First-principles data

orthorhombic Hf0.5Zr0.5O2 MIM structure (W(001) electrodes, O excess of 6.0 atoms/nm²), Zr atom (bonded to 6 O at 2.07 to 2.25 Å and 1 F at 2.13 Å; bonded to the added F; 2.8 Å into the orthorhombic Hf0.5Zr0.5O2 from the electrode's outer plane that the polarization points towards) at F on O's site (2.4 Å into the orthorhombic Hf0.5Zr0.5O2 from the electrode's outer plane that the polarization points towards) in a stack
functional: PBEsol ΔSCF on r2SCAN geometries
remark: atoms' shifts narrowly missed their lab check; one small model of the interface; the stack has a lower, rebuilt form; a final state screened by an electron from the metal, up to 1 eV under the poorly screened one; the oxide's binding energies are probably too high
Zr 3d core-level shift relative to the free ZrF4 molecule (solid BE from EF, molecular BE from E_vac): -9.59 eV